Simulation summary

r2SCAN gives B at the Σ3 (111)[1-10] symmetric tilt grain boundary in bcc Mo (interstitial, 5.82 solute atoms per nm²) a minimum B-Mo internuclear distance of 2.16 Å, a Bader-analysis charge state of the boron solute (negative = electrons gained) of -0.87 e and an expansion normal to the boundary relative to the clean boundary of 0.34 Å.